Calculated properties

PtK2H4 [P4_2/mnm]
functional: r²SCAN
mean phonon frequency (K): 111 cm-1
mean phonon frequency (Pt): 80 cm-1
mean phonon frequency (H): 1090 cm-1

AlInTe3 [Cc]
functional: r²SCAN+rVV10
mean phonon frequency (In): 114 cm-1
mean phonon frequency (Al): 276 cm-1
mean phonon frequency (Te): 99 cm-1